We ran r2SCAN on vacancy-mediated vanadium diffusion in cubic PtAl<sub>2</sub> (platinum dialuminide) in Fm-3m (Al-site substitutional–vacancy pair, vacancy also on the Al site) (remark: not checked against measurements) and found that its solute–vacancy binding energy (positive = attractive) is 0.04 eV.
When an additional S atom in a-Ta<sub>2</sub>N (in one cell, at the highest saddle of the easiest endless path, with nearby atoms Ta 2.25, Ta 2.34, Ta 2.38, Ta 2.44, Ta 2.53, Ta 2.78 Å away) is calculated with r2SCAN (remark: a learned potential made the glass), the S net atomic charge (Bader partitioning) is -1.35 e, the approximate partial molar volume of sulfur (per atom) is 14.7 Å³ and the greatest distance moved by a host atom (one of the tantalum atoms) is 0.88 Å.
We ran PBEsol on the band of the symmetric stretch of H bonded to Mo and Si (mixed with the antisymmetric stretch of H bonded to Mo and Si; 2 modes per cell) at the reacting site before the step SiH3* → SiH2* + H* (earlier: SiH4 dissociates at its bond to H) on adsorbate-free Mo(110) (slab model with a cell area of 1.1 nm²) (remark: such values missed their lab check in r2SCAN+rVV10) and found that its intensity-weighted mean harmonic frequency is 1533 cm⁻¹.
We ran HSE06 on Si-site Mo in zincblende carborundum (3C polytype, charge 0, spin 1, about Td symmetry, nucleus: Si with 4 C at 1.88 to 1.89 Å, 5.34 Å from the atom with the most spin, mean of 12 alike) and found that its Voronoi spin population of the atom is 0.001 electrons.
When interstitial O near the interface of monoclinic HfO2(001) on amorphous SiO2 (5.5 Å into the amorphous SiO2 from interface 1, bonded to 1 O at charge +2, bonded to 2 Si at charge -2, Fermi level at the VBM of monoclinic HfO2, against O2 molecules) is calculated with HISS (remark: one site in one model; its depth differs with its charge; not checked against measurements), the E<sub>f</sub> (q = +1) is -1.00 eV.
When fluorine substituting for oxygen in amorphous InGaZnO<sub>4</sub> with a low density of 5.24 g/cm³ (oxygen site, original nearest neighbors: Zn 2.00 Å, In 2.04 Å, In 2.05 Å) is calculated with DD-PBE0 (remark: a learned potential made the glass; not checked against measurements; one site in one model), the Fermi level, counted upwards from the conduction band minimum, at which the ion takes two electrons and parts into a neutral O vacancy and a distant ion (charge +1) is -0.15 eV.
When the reaction SiBrN(CH3)2* → SiN(CH3)2* + Br* on Si-terminated ZrSi2(021) (axes c < a < b) is calculated with harmonic transition-state theory on rev-vdW-DF2 (remark: this method missed its lab check on barriers; the barrier may be too low, as DFT didn't follow the whole path), the log10(k<sub>f</sub>/s⁻¹) at 200 °C is 11.1, the log10(k<sub>f</sub>/s⁻¹) at 300 °C is 11.4, the log10(k<sub>f</sub>/s⁻¹) at 400 °C is 11.5 and the common logarithm of the rate constant of the back reaction in s⁻¹ per site, at 300 °C and unit coverages is 3.7.
When the reaction NiCp2* → Ni(cyclo[CCHCHCHCH])(Cp)* + H* on Ni/Si-terminated NiSi(111) precovered with 7.8 Ni per nm² (1.54 nm² cell) is calculated with rev-vdW-DF2 (remark: this method missed its lab check on clean surfaces' barriers; the barrier may be far too high, as the path may not begin at the reactant's lowest pose), the transition-state level on the energy profile, with the gas-phase reactant as zero is -2.02 eV.
When Cr on In's site in bixbyite In2O3 in Ia-3 (charge +2, spin 1/2, on the In site with 6 O at a mean 2.19 Å, about C2 symmetry, nucleus: Cr with 6 O at 1.73 to 2.24 Å, part of the defect and with the most spin) is calculated with DD-PBE0 on HSE06 geometries, the Voronoi spin population of the atom is 1.154 electrons.
We ran r2SCAN on an In atom (bonded to 5 O; 3.61 Å from the defect) at interstitial H (charge -1; as H on metal; nearest metals Ga at 1.7 Å, In at 1.9 Å, Zn at 2.8 Å, Zn at 2.9 Å and Zn at 3.2 Å) in amorphous multicomponent oxide with In, Ga and Zn cations in a mole ratio of 1:1:2 (remark: not checked against measurements; a learned potential made the glass; usually not the lowest form at this charge; without the cell's charged background, about 0.2 eV higher per unit of positive charge; with the core hole its sign may differ) and found that its In 1s binding energy shift without final-state effects, relative to the In average in the defect-free film is -0.05 eV and its In 1s binding energy shift without final-state effects, relative to the same atom in the absence of the defect is -0.03 eV.
When Al(Me-amd)Cl<sub>2</sub>* on Al-terminated RuAl(100) (Me-amd: N,N'-dimethylacetamidinate) is calculated with rev-vdW-DF2 (remark: this method missed its lab check on binding energies), the harmonic-oscillator adsorption free energy at 10 Pa, 400 °C is -0.12 eV.
We ran r2SCAN on H_i near the HfO<sub>2</sub>/GaN(0001) interface (0.1 Å inside GaN from interface 2, where its N face (000-1) meets HfO<sub>2</sub>, charge +1 geometry bonded to 1 N, charge -1 geometry bonded to 3 Hf) (remark: one site in one model; shallow levels aren't counted; includes a wider rearrangement of the stack) and found that its stable charge state q at E<sub>F</sub> = E<sub>V</sub> (GaN) is 1 e and its stable charge state at the CBM of GaN is -1 e.
When monoclinic Hf<sub>0.75</sub>Zr<sub>0.25</sub>O<sub>2</sub>, space group P21/c, with Ti substituted on 6.25% of the cation sublattice (0 GPa, Hf<sub>23</sub>Zr<sub>7</sub>Ti<sub>2</sub>O<sub>64</sub> quasirandom supercell, single configuration) is calculated with HSE06 (remark: not checked against measurements), the pseudocubic lattice parameter, shortest axis is 5.114 Å, the second-longest pseudocubic lattice parameter is 5.160 Å and the longest pseudocubic lattice constant is 5.298 Å.
We ran LDA on monoclinic Hf<sub>0.5</sub>Zr<sub>0.5</sub>O<sub>2</sub> (P21/c) missing 3.12% of its O atoms, with the resulting vacancies uncompensated (on a (001) polar-phase template at -2% epitaxial strain, in its own energetically favored orientation, one Hf<sub>16</sub>Zr<sub>16</sub>O<sub>62</sub> quasirandom configuration) (remark: not checked against measurements) and found that its direction-averaged clamped-strain static permittivity is 18.1, its strain-clamped static relative permittivity normal to the film, longest cell axis out of plane and unique twofold axis in plane is 15.3, its direction-averaged optical permittivity is 5.72, its smallest principal component of the clamped static dielectric tensor is 15.2, its intermediate principal low-frequency dielectric constant at constant strain, ionic plus electronic is 18.6 and its highest principal static k value at fixed strain is 20.5.
We ran r²SCAN on r²SCAN+rVV10 geometries on reacted SF6 (split into F4S (with no bond to the surface) and 2 × F (on Si)) on NH<sub>2</sub>/H-terminated Si(100)-(2×1) (one of each per dimer, all NH<sub>2</sub> on the same side of the dimer row) (adsorption density 0.85 nm⁻²) (remark: other products may be lower) and found that its vacuum level (VL) shift due to the adsorbate, referenced to the adsorbate-free surface is 0.59 eV.
When the band of the antisymmetric Hf-O stretch of O bonded to three Hf and W (mixed with the Hf-F stretch of F bonded to Hf and W; one mode per cell) at the reacting site after the step O-H* + WF6 → O-WF5* + HF on hydroxylated monoclinic HfO2(-111), with 2.3 terminal OH and 2.3 bridging OH per nm² (1.3 nm² cell) is calculated with PBEsol (remark: other bonds also changed, which the equation doesn't show; the product may have lower forms), the d<sub>avg</sub> of the bonds involved in the stretching mode is 2.281 Å.
We ran PBEsol on the band of the Si-O stretch of OH bonded to Si (mixed with the motion of the slab's own bonds; the lower in wavenumber of 2 such; 4 modes per cell) at the reacting site before the step O-H* + Si(nPr)(OMe)3 → O-Si(OMe)3* + C3H8 on a-SiO<sub>2</sub> with 4.1 surface OH sites per nm² (slab model with a cell area of 1.5 nm²) (remark: one small patch, and a learned potential made the glass) and found that its d<sub>avg</sub> of the bonds involved in the stretching mode is 1.632 Å.
When diffusion of Pd along the fcc Cu Σ5 (310)[001] symmetric tilt GB is calculated with r2SCAN (remark: this method missed its lab check), the excess energy of Pd on a substitutional site over the most favorable Pd configuration there is 0.00 eV, the relative energy of the substitutional Pd–vacancy pair on Cu sites, referenced to the most stable Pd state there is 0.70 eV and the E(Pd interstitial or interstitialcy) − E(most stable Pd state there) is 0.28 eV.
When a 2-atom Co cluster on Ge(100)-(2×1), with one H on each dimer atom (lowest form found, including any reaction with the surface) is calculated with rev-vdW-DF2 (remark: the same calculation in r2SCAN+rVV10 missed its lab check; it reacts with the surface, and a lower structure may well be missing), the E<sub>form</sub> per atom (vs. bulk metal) is 1.67 eV and the binding energy per atom relative to free atoms (positive = bound) is 3.50 eV.
When C on O's site next to Si on Al's site in alpha-Al2O3 in R-3c (charge 0, spin 1/2, about C1 symmetry, nucleus: Al with 5 O at 1.88 to 2.02 Å and 1 C at 1.92 Å, 1.92 Å from the atom with the most spin) is calculated with PBEsol on HSE06 geometries, the ²⁷Al quadrupolar coupling constant is -12.6 MHz and the Voronoi spin population of the atom is 0.014 electrons.
We ran rev-vdW-DF2//r²SCAN+rVV10 on the etch step *Ga + *OH + HBr(g) → *Ga-Br + H2O(g) (HBr turning OH into H2O; once the site has reacted with 1 HBr) on β-Ga<sub>2</sub>O<sub>3</sub>(010) surface without terminating groups (lateral cell size: 1.37 nm²) (remark: not checked against measurements; includes a rearrangement after desorption; the surface is metastable, as it has a lower form) and found that its E<sub>des</sub> of the gaseous product is 1.16 eV.
We ran r2SCAN on missing O atom near the interface of amorphous ZrO<sub>2</sub> with amorphous SiO<sub>2</sub> (0.3 Å deep in a-ZrO<sub>2</sub>, measured from interface 1) (remark: one site in one model; a metastable level in HSE06; a lower structure may be missing; the same calculation in HSE06 missed its lab check) and found that its (+2/+1) charge transition level above the VBM of amorphous ZrO<sub>2</sub> is 3.28 eV.
We ran PBE0-D3(BJ) on r²SCAN+rVV10 geometries on the reaction Si-O + H2 → Si-H + H-O of one molecule with one Si-O bond in amorphous Si4O5N2 (at the bond with the lowest transition state found) (remark: barely checked against measurements; a learned potential made the glass; probably about 0.2 eV too low, to judge by coupled cluster on molecules) and found that its activation barrier ΔE‡ referenced to the molecule's most stable precursor state at the bond is 0.81 eV.
We ran B2GP-PLYP-D3(BJ)//ωB97X-D3(BJ) on the gas-phase dissociative electron attachment e⁻ + YH(NEtMe)2 → Y(NEtMe)2⁻ + H (remark: not checked against measurements) and found that its thermodynamic threshold (T = 0 K) is 2.30 eV.